Computed values

Mo-for-Al substitution at the Σ5 (210)[001] symmetric tilt grain boundary in RuAl of CsCl type, Al substitutional site, 3.6 Å off the boundary plane, 1 solute/1.19 nm² by r²SCAN (remark: not checked against measurements) => solute binding energy relative to a substitutional site in bulk RuAl, negative if bound 0.40 eV
Zn4SeS3 (P-43m), As on Zn's site, an ordered alloy by HSE (remark: a charge may not be stable; the host's gap may be too narrow) => triple donor level (3+/2+) above E_v 0.06 eV, triple donor level (3+/2+) below E_c 2.97 eV, double donor level (2+/1+) above E_v 0.25 eV, double donor level (2+/1+) below E_c 2.78 eV
m-ZrO2, Ru-on-Zr substitution, charge -3, spin 1/2, about C1 symmetry, nucleus: Ru with 4 O at 1.98 to 2.13 Å and 2 Zr at 2.68 to 2.79 Å, part of the defect and with the most spin by r2SCAN on HSE06 geometries (remark: transition-metal guests' couplings missed their lab check; this charge is never the stable one; the orbital term is left out, and may be large) => one third of the trace of the ¹⁰¹Ru hyperfine tensor 52.4 MHz, b(¹⁰¹Ru) [A∥ = a + 2b] 29.0 MHz
SiO2/GaN (polar faces), N atom (bonded to 3 Ga at 1.87 to 1.94 Å and 1 Ge at 2.03 Å; bonded to the added Ge; 1.6 Å into the GaN from the interface at the Ga face (0001) of GaN) at a Ga dangling bond (backed by three N) with Ge in place of the Ga (charge 0; 0.4 Å into the GaN from the interface at the Ga face (0001) of GaN) in a stack by r2SCAN ΔSCF on HSE06 geometries (remark: atoms' shifts narrowly missed their lab check; one small model of the interface) => ΔBE (N 1s, same atom, with defect minus without) -0.05 eV
single W adatom on Pd-substituted Mo(110) (Pd in 1/4 of the top layer) by r2SCAN+rVV10 (remark: the added element's arrangement is assumed) => adatom–Mo bond length (shortest) at the most stable site 2.35 Å, vertical adatom height in the most favourable adsorption site, referenced to the clean surface's outermost atom 1.68 Å, q_Bader at the most stable adsorption site -0.05 e, magnitude of the adatom's Hirshfeld magnetic moment (spin only) at the lowest-energy site 0.00 μB
single In adatom at a close-packed step on the Al(100) surface by transition-state theory on PBEsol with r2SCAN+rVV10's prefactor (remark: the same calculation in r2SCAN+rVV10 missed its lab check on barriers) => rate constant k(25 °C) per path for terrace hops 1.5e+07 s⁻¹, rate constant k(100 °C) per path for terrace hops 1.6e+08 s⁻¹, rate constant k(250 °C) per path for terrace hops 2.3e+09 s⁻¹, rate constant k(400 °C) per path for terrace hops 1e+10 s⁻¹
H-terminated Ge(111) (one H per surface Ge atom), etch step (*Ge)3GeH + F(g) → (*Ge)3Ge• + HF(g) (F• taking H), 1.25 nm² slab model by RPBE//r2SCAN+rVV10 (remark: not checked against measurements) => reaction energy from separated reactants to separated products -3.00 eV
H/Si(100)-(2×1) with H-Si-Si-H dimers, etch step H2O2(g) → H2O (near the surface, with no covalent bond to it) + O (on a further Si and a further Si), with the surface's Si-Si parted (the first reaction of H2O2 near the Si-Si dimer bond of (*Si)2(*SiH)SiH; biaxially strained by -2%), 1.14 nm² slab model by r2SCAN+rVV10 (remark: its k-points omit Γ, so the gap may be too wide) => highest occupied level of the slab relative to the vacuum level before reaction -5.05 eV, energy of the lowest unoccupied state of the initial slab, referenced to vacuum -3.39 eV
α-Al2O3, pair made of a Hf-on-Al substitution and interstitial H, ground-state structure at each charge state q by r²SCAN (remark: the supercell may bias an open shell's anisotropy; not checked against measurements) => minimum eigenvalue of the elastic dipole tensor P(q = -1), electron chemical potential at the VBM (positive for a defect that expands the host) 9.6 eV, intermediate principal component of the defect elastic dipole in charge state -1, Fermi energy at the valence-band maximum, positive for a defect that expands the host 29.2 eV, maximum eigenvalue of the elastic dipole tensor P_ij for q = -1 and E_F = E_VBM (positive = expansive) 34.8 eV
diamond (C), O on a lattice site, charge -1, Cs but nearly C2v symmetry, atom: the defect's O, with 2 C as neighbours by r²SCAN => C–O–C valence angle 127 degrees
ordered Ga0.75Al0.25P (P-43m, cubic), Rh-on-Al substitution, atomically ordered alloy by r2SCAN with HSE06 band edges (remark: less sure for a partly filled d or f shell; a lower state may be missing) => transition level (1+/1−) above E_v 0.97 eV, transition level (1+/1−) below E_c 1.31 eV
interstitial O in amorphous Ga-Zn oxide (Ga:Zn = 1:2), at a site where it rests at charge 0 as a peroxide ion, with O bonded to Ga at 1.86 Å, Zn at 2.09 Å, and O bonded to Zn at 1.91 Å, Zn at 2.12 Å by HSE (remark: a learned potential made the glass; not checked against measurements, and a related check on crystals missed; one site in one model) => transition level (0/2−) above E_v 1.39 eV
clean (110) surface of InP, etch step COF2(g) → COF (on 1 P) + F (on 1 In) (COF2 breaking its C-F bond), A = 1.47 nm² per surface cell by r2SCAN+rVV10 (remark: the adsorbed state is a chemically bound adduct; the path starts from an adduct) => zero-point correction to the adsorption energy before reaction -0.01 eV
α-cristobalite SiO2(101) surface with 4.9 single silanol groups per nm², C atom (in C3H7O2V; bonded to H, O and 2 C) of the adsorbed product of the step O-VO(OiPr)2* + H → O-VO(OiPr)* + iPrOH (earlier: VO(OiPr)3 binds at O-H and loses OiPr as iPrOH), adsorbate coverage of 0.61 per nm² by PBEsol ΔSCF on r2SCAN+rVV10 geometries (remark: not checked against measurements; the product may have lower forms) => core-level C 1s binding-energy shift (relative to C bonded to H, O and 2 C in gaseous VO(OiPr)3) -0.46 eV
clean Rh(111), band of the bend of CH bonded to two C and Co (mixed with the C-C stretch of CH bonded to two C and Co; the highest in wavenumber of 6 such; 2 modes per cell) at the reacting site after the step CoCp(CO)2 → Co(C5H5)(CO)* + CO*, A_cell = 1.0 nm² by r2SCAN+rVV10 (remark: not checked against measurements; the product may have lower forms) => IR intensity per cell with the field normal to the surface 0.3 km/mol
zincblende GaAs, pair made of a Se-on-As substitution and a vacancy on the Ga sublattice, ground-state structure at each charge state q by r²SCAN => minimum eigenvalue of the elastic dipole tensor P(q = -1), electron chemical potential at the VBM (positive for a defect that expands the host) -9.9 eV, intermediate principal component of the defect elastic dipole in charge state -1, Fermi energy at the valence-band maximum, positive for a defect that expands the host -4.1 eV, maximum eigenvalue of the elastic dipole tensor P_ij for q = -1 and E_F = E_VBM (positive = expansive) -2.8 eV
amorphous In2O3, O atom (neighbours In at 2.07 Å (which has 5 O), In at 2.12 Å (6 O), In at 2.20 Å (5 O); 2.66 Å from the defect) at interstitial H (charge -1; as H on metal; nearest metals In at 1.8 Å, In at 2.0 Å, In at 2.9 Å, In at 3.1 Å and In at 3.1 Å) by LAK on r2SCAN geometries (remark: such values missed their lab check; a learned potential made the glass; usually not the lowest form at this charge; includes a lasting rearrangement of the glass; the sign means little, as η is near 1) => ¹⁷O quadrupolar coupling constant C_Q 2.65 MHz, electric field gradient asymmetry parameter 0.99
monoclinic HfO2 (P21/c), Si on Hf's site next to W on Hf's site, charge +1, spin 1/2, about C1 symmetry, nucleus: O with 1 W at 1.99 Å and 2 Hf at 2.10 to 2.14 Å, 1.99 Å from the atom with the most spin by PBEsol on HSE06 geometries => a_iso(¹⁷O) 2.94 MHz, anisotropic ¹⁷O hyperfine coupling constant b (A∥ = a + 2b) -5.31 MHz, oxygen-17 quadrupole coupling constant (QCC) -2.37 MHz, site spin magnetisation (Voronoi-cell integration) 0.045 electrons
luzonite Ga0.75Al0.25As, Pb-on-Al substitution, atomically ordered alloy by HSE (remark: this method missed its lab check) => upper limit of the stable charge-state range 1 e, q_min (lowest stable charge state) 0.00 e
oxidative addition reaction Ir(CH2CHCH2)(CO)2 + SiH4 → IrH(CH2CHCH2)(SiH3)(CO)2 in the gas phase by transition-state theory with Eckart tunneling on CCSD(T)//ωB97X-D3(BJ) (remark: the same calculation in ωB97M-V missed its lab check on rates; overstated, as the saddle lies below the reactants; may be far slower at low pressure; its basis overbinds saddles with such heavy atoms, so the barrier is probably too low) => log₁₀[k_∞(100 °C)/(cm³ molec⁻¹ s⁻¹)] -13.3, log₁₀[k_∞(200 °C)/(cm³ molec⁻¹ s⁻¹)] -13.1, log₁₀[k_∞(300 °C)/(cm³ molec⁻¹ s⁻¹)] -13.0, log₁₀[k_∞(400 °C)/(cm³ molec⁻¹ s⁻¹)] -12.9
dissociation of adsorbed CH3CH2CH3 into adsorbed CH3CH2CH2 and H on the Si/Ti-terminated Ti5Si3(0001) surface by harmonic transition-state theory on r2SCAN+rVV10//rev-vdW-DF2 (remark: the same calculation in rev-vdW-DF2 missed its lab check on barriers; run without spin, with rev-vdW-DF2's change with spin added; the program warned about an electronic state) => log10 k_fwd (s⁻¹) at 200 °C 10.0, log10 k_fwd (s⁻¹) at 300 °C 10.4, log10 k_fwd (s⁻¹) at 400 °C 10.7, log10 of the reverse rate constant in s⁻¹ at 300 °C, per site at unit coverages -7.0, common logarithm of the reaction probability per molecule striking the surface from the gas at 300 °C -1.4
amorphous InGaZnO4 quenched at 270 K/ps, O vacancy holding one H (charge 0; as H on metal; the missing O was bonded to 2 In and 2 Zn; nearest metals Zn at 1.7 Å, Zn at 1.8 Å, Ga at 2.7 Å, In at 2.7 Å and Ga at 3.3 Å) by r²SCAN (remark: not checked against measurements; a learned potential made the glass; it may ionize in a larger cell; this form is never the stable one in HSE06) => rms width of the whole ESR spectrum from In, Ga and H hyperfine coupling 682.2 mT, second-moment width √M_2 of the full In, Ga and H ESR hyperfine envelope omitting the nucleus with the largest share of M_2 19.6 mT, unpaired-spin participation ratio relative to the cell size (about 170 atoms) 0.035
reaction ScCp2Cl* → ScCpCl* + (Cp)* on Al/Sc-terminated Al3Sc(111) precovered with 10.3 H per nm², lateral cell area: 2.03 nm² by harmonic transition-state theory on optB88-vdW//rev-vdW-DF2 (remark: the same calculation in rev-vdW-DF2 missed its lab check on clean surfaces' barriers; any barrier to entering the layer is left out; DFT didn't follow the whole path; may be too fast, as any rise to the separated fragments isn't counted) => log10 of the probability of reaction per impinging gas molecule at 300 °C, provided the layer does not block it -2.3
isolated C atom on free-standing pristine single-layer 1H-MoS2 by r2SCAN+rVV10 (remark: not checked against measurements) => further energy gain over its best ordinary site (at a site where it displaces an atom of the sheet, at coarser settings) 1.74 eV